{"compound": "Ba2BiSbS5", "space_group": "Cmc21", "system": "p-type conduction", "method": "r2SCAN+SOC", "remark": "The undoped crystal's own electrons and holes change the coefficient by 10 μV/K or more up to 10²⁰ per cm³ at 300 K, up to 10²⁰ at 600 K and up to 10²⁰ at 900 K, and the second set's often at heavier doping and lower temperature too. Those values hang on the gap, and on giving electrons and holes the same relaxation time. r2SCAN can close a real gap. HSE06 gives these bands a gap of 0.22 eV", "Seebeck coefficient at 900 K and a carrier concentration of 1e+21 cm⁻³ [μV K⁻¹]": 44}